DFT results

| crystal | symmetry | functional | magnetization M [μB/atom] |
|---|---|---|---|
| CdAs2 | I4122 | r2SCAN+rVV10 | 0.00 |
| Chevrel-phase Mo$_{3}$Se$_{4}$ | - | r2SCAN meta-GGA | 0.00 |
| Sr$_{7}$Bi$_{3}$O$_{2}$ (strontium bismuth oxide) | I4/mmm, no. 139 | r2SCAN meta-GGA | 0.00 |
| TlHf$_{4}$S$_{8}$ (thallium hafnium sulfide) | R$\bar{3}$m, no. 166 | r2SCAN+rVV10 | 0.00 |
| La$_{3}$BiO$_{7}$ (lanthanum bismuth oxide) | Cmcm, no. 63 | r2SCANh | 0.00 |
| Hf15CdSi16 | Cm | r2SCAN meta-GGA | 0.00 |
| alpha-Cs2MoO4 | Pnma | HSE06 hybrid DFT | 0.00 |
| Zr$_{2}$SnC MAX phase | P6$_{3}$/mmc, no. 194 | r2SCAN+rVV10 | 0.00 |